cubic CsPbBr3 (space group Pm-3m), -2.4% uniaxial strain along [111] / DFT (PBEsol) (remark: without LO-TO splitting) / highest zone-center phonon frequency: 94 cm-1
NaH4GaO4 (space group P2/m) / PBE+D3(BJ) / mean electron effective mass: 0.42 m_e